Computed values

Ti(CH3)2Cp2 adsorbed on N/Ti-terminated TiN(100) by detailed balance with unit sticking on r2SCAN+rVV10//rev-vdW-DF2 (remark: the same calculation in rev-vdW-DF2 missed its lab check on binding energies) -> log10 of the desorption rate constant in s⁻¹ (200 °C) 6.4, log10 of the desorption rate constant in s⁻¹ (300 °C) 8.2, log10 of the desorption rate constant in s⁻¹ (400 °C) 9.5
(2×1)-reconstructed Ge(100) surface with one Ge–OH and one Ge–H per dimer, all Ge–OH on the same side of the row, O atom (in O2; bonded to O, and to Ge of the surface; one of 2 alike) of reacted O3 (split into O (on Ge) and O2 (on Ge)), coverage 0.78 per nm² by HSE06 ΔSCF on r2SCAN+rVV10 geometries (remark: other products may be lower; less sure, as electrons probably drifted into a level that the hole pulls down) -> core-level O 1s binding energy (from the vacuum level of the adsorbate-free surface, calibrated to one measured line) 536.28 eV
ZnO (zinc(II) oxide), Ir_Zn center by HSE06 -> displacement of the Ir atom from the lattice site (charge +1) 0.35 Å
rhombohedral LAO, V_O center, net spin 1 μB at charge +1 and 0 μB at charge 0 by r2SCAN + one-dimensional multiphonon theory with HSE06 coupling (remark: such values missed their lab check badly, and real capture can be far faster) -> direct multiphonon capture cross-section at 300 K (electron capture at charge +1) 6.7e-14 cm²
Si4O5N2 glass, reaction Si-O + HCl → Si-Cl + H-O of one molecule with one Si-O bond, at one 1.62 Å bond picked as typical, with the attacked Si bonded to 3 O and 1 N, and the leaving O to 2 Si at an angle of 124° to the bond by r2SCAN on r2SCAN+rVV10 geometries (remark: barely checked against measurements; a learned potential made the glass; probably about 0.2 eV too low, to judge by coupled cluster on molecules; the attacked bond doesn't fully break) -> transition-state energy (relative to the free gas and the empty glass) 2.02 eV, activation barrier (from the molecule's lowest state beside the bond) 1.82 eV
GaN, layered hexagonal, buckling suppressed by constraint, cation-site dopants Be (8.33%) and Si (8.33%), stress-free, one quasi-random Ga40Be4Si4N48 cell by PBEsol (remark: not checked against measurements) -> energy relative to the wurtzite phase 433.1 meV per formula unit
ordered Hf0.5Zr0.5O2 in Pc, monoclinic, (N_O + Al_Hf) complex, polar orthorhombic phase, Hf and Zr in alternate (001) planes, charge +3, spin 1/2, on the O site with 2 Hf and 1 Zr at a mean 2.11 Å, about C1 symmetry, nucleus: O with 1 N at 1.34 Å and 2 Zr at 2.22 to 2.32 Å, 1.34 Å from the atom with the most spin by DD-PBE0 on HSE06 geometries -> isotropic ¹⁷O hyperfine coupling a -11.4 MHz, axial ¹⁷O hyperfine coupling b (A∥ = a + 2b) -22.7 MHz, quadrupole coupling eQVzz/h of ¹⁷O -12.9 MHz, net spin on the atom (in its Voronoi cell) 0.123 electrons
the second transition state in the aqueous cleavage of the Si-Si bond of SiF3-SiH2PH2 (a cluster model of phosphorus-doped silicon) by HF, 3 further explicit waters, etchant at 1 mol/L, associative path; at this point: Si-Si breaks and H transfer by ωB97M-V/SMD//B3LYP-D4 -> Si-Si Wiberg bond order (bond to the leaving group) 0.22, intrinsic atomic orbital charge on the central Si 1.99 e, intrinsic atomic orbital charge on the leaving Si -0.05 e
quartz-type germania, (V_O + Y_Ge) complex, charge 0, spin 1/2, about C1 symmetry, nucleus: Ge with 3 O at 1.77 to 1.82 Å, with the most spin by r2SCAN on HSE06 geometries (remark: this charge is never the stable one) -> quadrupole coupling eQVzz/h of ⁷³Ge 24.7 MHz, net spin on the atom (in its Voronoi cell) 0.511 electrons
gaseous ZrCpH2, name: (cyclopentadienyl)dihydridozirconium by binary-encounter-Bethe (BEB) theory on G0W0 levels//ωB97X-D3(BJ) (remark: not checked against measurements) -> total electron-impact ionization cross section at 50 eV 18.0 Å², total electron-impact ionization cross section at 70 eV 18.5 Å², total electron-impact ionization cross section at 100 eV 17.6 Å², total electron-impact ionization cross section at 200 eV 13.6 Å², total electron-impact ionization cross section at 500 eV 7.83 Å², total electron-impact ionization cross section at 1000 eV 4.72 Å²
GaP (space group F-43m) doped with 7.7×10²⁰ cm⁻³ Sc occupying 3.12% of the Ga sublattice, periodic array of neutral dopants, at the undoped r2SCAN lattice, no spin-orbit coupling by HSE06 on r2SCAN geometries (remark: not checked against measurements) -> number of free carriers per dopant in the host's bands 0.00, calculated band gap of the undoped host 2.262 eV, calculated gap between the doped cell's filled and empty bands (at the sampled k-points) 2.236 eV
Ga2O3 in the amorphous phase, O atom (bonded to 3 Ga; 2.84 Å from the defect) at an O vacancy (charge 0; the missing O was bonded to 3 Ga; nearest metals Ga at 1.7 Å, Ga at 1.7 Å, Ga at 2.1 Å, Ga at 3.1 Å and Ga at 3.2 Å) by r2SCAN (remark: not checked against measurements; a learned potential made the glass; with the core hole its sign may differ) -> initial-state O 1s binding-energy shift (relative to its element's mean in the defect-free film) -0.01 eV, initial-state O 1s binding-energy shift (relative to the same atom without the defect) 0.04 eV
4H-silicon carbide, (Ti_Si + Al_Si) complex, 4H polytype, charge -1, on the Si site with 4 C at 1.89 to 1.90 Å and the Si site with 4 C at 1.88 to 1.89 Å by r2SCAN (remark: such values missed their lab check) -> initial-state C 1s binding-energy shift from the perfect crystal (one atom 1.2 Å from the defect's centre) -1.20 eV, initial-state C 1s binding-energy shift from the perfect crystal (mean over 2 atoms 2.5 Å from the defect's centre, the lower in value of 2 sorts there) -1.05 eV, initial-state C 1s binding-energy shift from the perfect crystal (mean over 2 atoms 2.5 Å from the defect's centre, the higher in value of 2 sorts there) -0.73 eV, initial-state Si 2p binding-energy shift from the perfect crystal (one atom 2.7 Å from the defect's centre) -0.47 eV, initial-state C 1s binding-energy shift from the perfect crystal (one atom 3.4 Å from the defect's centre, the lower in value of 2 sorts there) -1.01 eV, initial-state C 1s binding-energy shift from the perfect crystal (one atom 3.4 Å from the defect's centre, the higher in value of 2 sorts there) -0.68 eV
amorphous indium gallium zinc oxide with an atomic ratio of In:Ga:Zn = 5:1:3, Ga atom (bonded to 4 O; 3.62 Å from the defect) at an O vacancy (charge 0; the missing O was bonded to 3 In and 1 Zn; nearest metals Zn at 1.7 Å, In at 2.0 Å, In at 2.2 Å, In at 2.8 Å and Zn at 3.0 Å) by r2SCAN (remark: not checked against measurements; a learned potential made the glass; it may ionize in a larger cell; with the core hole its sign may differ) -> initial-state Ga 1s binding-energy shift (relative to its element's mean in the defect-free film) 0.18 eV, initial-state Ga 1s binding-energy shift (relative to the same atom without the defect) -0.12 eV
bare cubic TaN(100), distorted, surface Ta atom (bonded to 5 N, and to Si of the adsorbate; 0.6 Å below the adsorbate-free surface's top heavy atom) beside intact adsorbed Si2Cl6, coverage 0.65 per nm² by PBEsol ΔSCF on r2SCAN+rVV10 geometries (remark: its lab check passed, but had no case like this; the thin slab distorts; the surface is metastable, as it has a lower form; partly dissociated, with a bond stretched by over 18%; the slab is probably too thin, so it may be 0.4 eV off; its calibration, in a metal, may not carry over) -> core-level Ta 4f7/2 binding energy (from the Fermi level, calibrated to one measured line) 23.59 eV
monoclinic HfO2 (P21/c) alloyed with Al and V at 9.38% and 9.38% of the metal sites, respectively, stress-free, one quasi-random Hf26Al3V3O64 cell by r2SCAN+rVV10 -> effective coordination number of O 2.9, mean bond length of O 2.039 Å
Si(001)-2×1 surface without adsorbates, band of the Ge-H stretch of GeH2 bonded to Ge (one mode per cell) at the reacting site after the step Ge2H6(g) → Ge2H5* + H* (at the two atoms of one dimer (bare Ge and bare Ge)), 2.4 nm² cell by PBEsol (remark: not checked against measurements; the product may have lower forms) -> infrared intensity (per cell, field normal to the surface) 5.5 km/mol
Ti2CN in I4_1/amd, tetragonal, interstitial In diffusion, an ordered alloy by r2SCAN -> Bader charge of In (at the transition state) 0.95 e, magnetic moment of In (at the transition state) 0 μB, relaxation volume (at the transition state) 30.9 Å³, shortest In-N distance (at the transition state) 1.95 Å, shortest In-C distance (at the transition state) 1.99 Å, shortest In-Ti distance (at the transition state) 2.28 Å
H interstitial near the amorphous HfO2/amorphous SiO2 interface, 4.0 Å into the amorphous HfO2 from interface 1, bonded to 1 O at charge +2, bonded to 3 Hf at charge -1 by HSE06 (remark: one site in one model; its depth differs with its charge; this method missed its lab check; includes rebonding) -> mass-weighted displacement ΔQ between the charge states (+1/-1) 16.1 amu^½ Å
intermediate of the gas-phase ligand exchange Ru(acac)2(CO)2 + AlH3 → RuH(acac)(CO)2 + AlH2(acac), singlet, with both the old and the new bonds; acac: acetylacetonate by ωB97M-V//ωB97X-D3(BJ) (remark: not checked against measurements) -> enthalpy at 298 K relative to the separated reactants -164.1 kJ/mol
GaAs (gallium(III) arsenide), Cr_Ga center, charge -1, spin 2, about Cs symmetry, nucleus: As with 3 Ga at 2.41 to 2.43 Å and 1 Cr at 2.51 Å, 2.51 Å from the atom with the most spin by PBEsol on HSE06 geometries -> quadrupole coupling eQVzz/h of ⁷⁵As -84.6 MHz, net spin on the atom (in its Voronoi cell) 0.006 electrons
anatase TiO2 (101) (bulk I41/amd, free-standing slab, 6 cation layers), 2×1 cell, bare, doped with 2 N for O and 1 O vacancy per 39 Å² cell, dopants in the outermost cation layer by LDA on r2SCAN+rVV10 geometries (remark: the same calculation in r2SCAN+rVV10 missed its lab check) -> segregation energy from the film's middle (negative if favorable) -0.130 eV per N
monoclinic hafnia, (Y_Hf + S_O) complex, charge -1, on the O site with 3 Hf at 2.04 to 2.14 Å by r2SCAN -> Bader charge of O (one atom 2.2 Å from the defect's centre) -1.36 e, Bader charge of O (mean over 2 atoms 2.3 Å from the defect's centre) -1.33 e, Bader charge of O (one atom 2.7 Å from the defect's centre) -1.32 e, Bader charge of Hf (one atom 2.7 Å from the defect's centre) 2.54 e, Bader charge of Hf (one atom 2.8 Å from the defect's centre) 2.54 e, Bader charge of O (one atom 3.0 Å from the defect's centre) -1.29 e
GaN (gallium(III) nitride), (H_i + As_N) complex, charge 0, spin 1/2, about Cs symmetry, nucleus: N with 4 Ga at 1.94 to 1.95 Å, 4.82 Å from the atom with the most spin, mean of 2 alike by PBEsol on HSE06 geometries (remark: this charge is never the stable one) -> isotropic ¹⁴N hyperfine coupling a 6.05 MHz, axial ¹⁴N hyperfine coupling b (A∥ = a + 2b) 0.18 MHz, quadrupole coupling eQVzz/h of ¹⁴N -0.11 MHz, net spin on the atom (in its Voronoi cell) 0.007 electrons
reaction Ru(Me-amd)* → Ru(CH3NC(CH3)NCH2)* + H* on Al/Ru-terminated RuAl(110), Me-amd: N,N'-dimethylacetamidinate by RPBE//rev-vdW-DF2 -> activation barrier from the adsorbed reactant 1.33 eV
reaction Ni(EtCp)2(g) + 1/3 Si3H8(g) → NiSi(s) + 2 cyclo[C(CHCH3)CHCHCHCH](g) + 7/3 H2(g) by ωB97M-V with measured sublimation enthalpies and rev-vdW-DF2's formation energy of the solid (remark: this method missed its lab check) -> reaction enthalpy at 298 K 0.29 eV
Mn-doped β-Ga2O3 (C2/m, 8.33% of Ga sites substituted, 3.2×10²¹ cm⁻³), periodic array of neutral dopants, site beside 6 O, at the undoped r2SCAN lattice, site symmetry m, no spin-orbit coupling by HSE06 on r2SCAN geometries (remark: not checked against measurements; another form is close in energy, and other methods may prefer it; one dopant per cell can't show mixed charge states) -> number of free carriers per dopant in the host's bands 0.00
reaction Al(CH3CH(CH2)CH3)3Cl* + ZrCpCl2* → Al(CH3CH(CH2)CH3)2Cl* + Zr(CH3CH(CH2)CH3)CpCl2* on Al-terminated D023-ZrAl3(110) by harmonic transition-state theory on RPBE//rev-vdW-DF2 -> log10 of the forward rate constant in s⁻¹ (200 °C, per site at unit coverages) -10.3, log10 of the forward rate constant in s⁻¹ (300 °C, per site at unit coverages) -6.5, log10 of the forward rate constant in s⁻¹ (400 °C, per site at unit coverages) -3.8, log10 of the backward rate constant in s⁻¹ (300 °C, per site at unit coverages) 2.0
Ti on Mo's site beside a vacancy of Te in free-standing monolayer 2H-MoTe2 by HSE06 (remark: may be a broken-symmetry spin state; such sites, shapes and spins missed their lab check) -> net spin moment (charge -1) 1 μB
monoclinic ZrO2(-111) hydroxylated to 4.5 bridged OH groups/nm², surface Zr atom (bonded to 6 O, and to O of the adsorbate; 1.3 Å below the adsorbate-free surface's top heavy atom) beside intact adsorbed H2O2, coverage 0.75 per nm² by HSE06 ΔSCF on r2SCAN+rVV10 geometries (remark: its lab check passed, but had no case like this; at best metastable, as a reacted form is lower; a bond of the surface opens; less sure for a transition metal in a compound) -> core-level Zr 3d5/2 binding-energy shift (relative to the substrate's own line) 0.36 eV
wet-etch step in which aqueous H2O2 breaks the Ti-O bond of the TiO2 cluster model Ti(OH)3-OTi(OH)3 while keeping its own O-O bond, 3 further explicit waters, etchant at 1 mol/L, a path on which the metal first binds the new group by LC-ωPBE-D3(BJ)/SMD//B3LYP-D4 (remark: this method missed its lab check; the change with temperature is unreliable; the metal has fewer neighbors than in many solids, so may react far more easily than its film; the metal may hold too few waters; ωB97M-V's barriers on metals are below measured ones; forms with a further bridge, which can be much lower, were left out) -> log10 of the Eyring rate per bond in s⁻¹ (80 °C, 1 mol/L of etchant) 6.4
Si-C bond oxidation of SiF3-CH2SiH3 (cluster model for SiC or SiCO) by aqueous H2O2/F⁻, 3 further explicit waters, etchant at 1 mol/L, its parts already together, multistep oxidation by ωB97M-V/SMD//B3LYP-D4 (remark: this method missed its lab check; probably too high, as this functional overestimates saddles with a long O-O bond) -> Gibbs energy barrier at 25 °C (largest rise from the reactants or any minimum reached first) 114.4 kJ/mol, log10 of the Eyring rate per bond in s⁻¹ (25 °C, 1 mol/L of preassociated etchant) -7.3